Formula & Space group & Method & Computed energy gap [eV] & measured \\
\hline
ordered In$_{0.75}$Al$_{0.25}$As & Pmm2, no. 25 & PBEsol+D3(BJ) & 0.0 & - \\
calcia (CaO) & - & vdW-DF & 3.8 & band gap 6.9 eV (rocksalt) \\